First-principles data

amorphous InGaZnO₄ generated with a cooling rate of 3 K/ps, O atom (bonded to 4 In; 3.80 Å from the defect) at an O vacancy holding one H (charge +1; as H on metal; the missing O was bonded to 1 In, 1 Ga and 2 Zn; nearest metals Ga at 1.9 Å, Zn at 2.1 Å, Zn at 2.5 Å, In at 2.6 Å and Ga at 3.5 Å); LAK on r2SCAN geometries (remark: such values missed their lab check; a learned potential made the glass); NQCC C_Q for ¹⁷O: 1.49 MHz
P6₃mc phase of GaN with 2.08% of its gallium atoms replaced by cadmium (9.2×10²⁰ cm⁻³), periodically doped with neutral impurities, r2SCAN cell parameters from before doping, excluding SOC; LAK on r2SCAN geometries (remark: the same calculation in HSE06 missed its lab check); BM shift (undoped host, RBA, same hole density p): 0.227 eV; optical effective mass m*_opt (undoped host, rigid bands, same hole concentration): 1.47 m0; unscreened plasma frequency ħω_p (rigid-band model of the undoped host, same hole density): 0.927 eV
amorphous In-Ga-Zn oxide (In:Ga:Zn = 2:3:1), In atom (neighbours O at 2.02, 2.06, 2.07 and 2.09 Å; nearest metal In at 3.19 Å; 2.45 Å from the defect) at an O vacancy (charge +1; the missing O was bonded to 2 In and 2 Ga; nearest metals Ga at 1.8 Å, Ga at 2.1 Å, In at 2.2 Å, In at 2.5 Å and Zn at 3.3 Å); HSE06 on r2SCAN geometries (remark: a learned potential made the glass; this form is never the stable one in HSE06); local s spin magnetization inside the PAW sphere: 0.007 electrons; p contribution to the atom's net spin in its projector augmented-wave (PAW) sphere: 0.008 electrons; d component of the site-projected spin magnetisation (PAW sphere): 0.004 electrons
a-Al₂O₃ with an OH site density of 7.2 sites/nm², reaction O-H* + MoCl5 → O-MoCl4* + HCl at a full inhibitor layer of acetic acid (bound by AcOH + OH* → C2H3O2* + H2O; 5.4 per nm²), 1.11 nm² periodic slab, gas held at 10 Pa; transition-state theory on rev-vdW-DF2//r2SCAN+rVV10 (remark: not checked against measurements; a higher saddle may lie on the way; a product has no bond to the surface, and might desorb; a surface atom is drawn up, over an unknown barrier; an unconfirmed saddle; one patch of a glass that a learned potential made; other bonds change too; the reference layer relaxed to a lower form; the slab has a lower form; with estimated vibrations); log10 of the net rate per site in s⁻¹ at 250 °C, ignoring competing reactions: -20.1; log10 of the net rate per site in s⁻¹ at 400 °C, ignoring competing reactions: -16.2; log10 of the net rate per site in s⁻¹ at 550 °C, ignoring competing reactions: -13.7
rutile phase of TiO₂, (110) film at +3% biaxial strain, space group Ima2, the ideal rutile cell's axes a ≤ b; LDA (remark: not checked against measurements; undoped rutile TiO2 comes out much too soft); average polar displacement of Ti along a: 0.000 angstrom; mean Ti polar displacement ⟨ub⟩: 0.000 angstrom; average c-axis polar displacement of titanium atoms: 0.055 angstrom
reactant complex of the gas-phase reaction Mo(MeCp)(CO)(NO) + SiH3OH → MoH(OSiH3)(MeCp)(CO)(NO), singlet; second reactant: a molecular model of a lone silanol, in its smallest model; surface modeled: silica; ωB97X-D3(BJ); ΔS(298 K, 1 bar) relative to separated reactants: -184.2 J/(mol K); r(Mo–Si) for the extra bond linking the two reactants: 2.48 angstrom; Mayer bond order of the additional Mo–Si bond between the two reactants: 0.76; r(Mo–H) for the extra bond linking the two reactants: 1.73 angstrom; Mayer bond order of the additional Mo–H bond between the two reactants: 0.60; Hirshfeld charge of the first reactant fragment: 0.15 e
reaction Ir(acac)3(g) + 57/2 O3(g) → Ir(s) + 9 CO2(g) + 6 CO(g) + 57/2 O2(g) + 21/2 H2O(g), acac: acetylacetonate; r2SCAN+rVV10//rev-vdW-DF2 (remark: this method missed its lab check, putting depositions too far uphill); reaction energy (electronic): -102.21 eV; reaction free energy ΔG(T = 200 °C, pi = 1 bar for each gas): -119.80 eV; reaction free energy ΔG(T = 300 °C, pi = 1 bar for each gas): -123.44 eV; reaction free energy ΔG(T = 400 °C, pi = 1 bar for each gas): -127.01 eV
hydroxylated wurtzite ZnO(0001), with 5.6 bridging OH per nm², surface O atom (bonded to H and 3 Zn; level with the adsorbate-free surface's top heavy atom) beside the adsorbed product of the step OH* + EtSH → SEt* + H2O, coverage 0.92 per nm²; r2SCAN on r2SCAN+rVV10 geometries (remark: the slab has an unscreened polarization field; the product may have lower forms); Bader charge on O in the ground state: -1.31 e; final-state partial charge on O from Bader analysis, including the charge of the core hole: -0.84 e
reaction Ti(CH3CH(CH2)CH3)(N(CH3)2)2Cl* → Ti(CH3C(CH2)CH3)(N(CH3)2)2Cl* + H* on Al-terminated Al3Ti(110); harmonic transition-state theory on optB88-vdW//rev-vdW-DF2 (remark: the same calculation in rev-vdW-DF2 missed its lab check on barriers; further bonds break past the saddle); decadic logarithm of the forward rate coefficient in s⁻¹ at 200 °C: 3.2; decadic logarithm of the forward rate coefficient in s⁻¹ at 300 °C: 5.1; decadic logarithm of the forward rate coefficient in s⁻¹ at 400 °C: 6.4; base-10 logarithm of the per-site reverse rate constant in s⁻¹ at 300 °C and unit coverages: 7.2
zb-AlN:Ga with Ga on 33.3% of cation sites, fully relaxed, single Al₃₂Ga₁₆N₄₈ SQS; HSE06 on r2SCAN+rVV10 geometries (remark: not checked against measurements); total energy difference with respect to the wurtzite phase: 35.1 meV per formula unit
hydrolytic cleavage of the germanium–silicon bond of the SiGe model compound Ge(SiH₃)(OH)₂-SiH₃ by H2O in an aqueous medium, microsolvated by 3 additional waters, in pure water, associative channel; PBE0-D3(BJ)/SMD//B3LYP-D4 (remark: this method missed its lab check; ωB97M-V's barriers for Ge and SiGe are far above those from measured etch rates); ΔG‡ at 25 °C (maximum rise in G from the reactants or any prior minimum): 151.4 kJ mol⁻¹; base-10 logarithm of the per-bond Eyring rate (s⁻¹) in neat water at 25 °C: -13.7
diamond cubic Si (Fd-3m), N on Si's site, net spin 1 μB at charge 0 and 0 μB at charge -1; r2SCAN; mass-weighted lattice relaxation ΔQ between the 0 and -1 charge states: 1.74 amu^½ Å; peak atomic displacement for the 0/-1 charge-state pair: 0.23 angstrom
amorphous Si₃N₄ film surface with NH₂ and NH site densities of 4.3 and 4.3 nm⁻², respectively, Mo(C6H6)2 adsorbed on a full inhibitor layer of acetic acid (bound by AcOH + NH2* → C2H3O2* + NH3; 4.3 per nm²), slab cell with a surface area of 1.16 nm²; transition-state theory on optB88-vdW//r2SCAN+rVV10 (remark: not checked against measurements; a structure isn't fully relaxed; one patch of a glass that a learned potential made; the slab has a lower form; with estimated vibrations); Arrhenius E_des for intact molecular desorption at 250 °C: 0.82 eV; lg(k_des/s⁻¹), molecular desorption, T = 150 °C: 6.6; lg(k_des/s⁻¹), molecular desorption, T = 250 °C: 8.5; lg(k_des/s⁻¹), molecular desorption, T = 350 °C: 9.8
CuS₂ (Pnnm), (110) single crystal, transport along [001], fully diffuse surface scattering (p = 0); r2SCAN + a Boltzmann size-effect model (remark: not checked against measurements; its bulk resistivity comes from a calculation that missed its lab check); electrical resistivity as a 5 nm thin film at 295 K: 38.4 μΩ cm; electrical resistivity as a 10 nm thin film at 295 K: 31.1 μΩ cm; electrical resistivity as a 20 nm thin film at 295 K: 27.4 μΩ cm
substitutional Cl on the O site in amorphous Ga-Zn-O (Ga:Zn = 1:5), average over sites, Fermi energy at the conduction band bottom, with respect to ½Cl₂ and ½O₂; HSE06 (remark: a learned potential made the glass; not checked against measurements); defect formation energy, q = +1: 2.02 eV
*CH₂CHO + *O → *CH₂CO + *OH on Ru(0001); r2SCAN+rVV10//rev-vdW-DF2 (remark: the same calculation in rev-vdW-DF2 missed its lab check); activation energy Ea (reference: reactants adsorbed separately): 1.47 eV